| Formula | System | Theory | Remark | Hf 4f7/2 BE shift from the substrate signal [eV] | Initial-state part of BE(Hf 4f7/2) − BE(substrate Hf 4f7/2) [eV] | Final-state component of the Hf 4f7/2 CLS (referenced to the substrate line) [eV] |
|---|---|---|---|---|---|---|
| fluorinated monoclinic HfO2(001), with 7.6 bridging F per nm² | surface Hf atom (bonded to 4 O and 2 F, and to Cl of the adsorbate; 1.1 Å below the adsorbate-free surface's top heavy atom) beside intact adsorbed ZrCl4, coverage 0.95 per nm² | r²SCAN ΔSCF on r²SCAN+rVV10 geometries | its lab check passed, but had no case like this; one of several forms of this termination; the surface is metastable, as it has a lower form; less sure for a transition metal in a compound | 0.45 | 0.30 | 0.15 |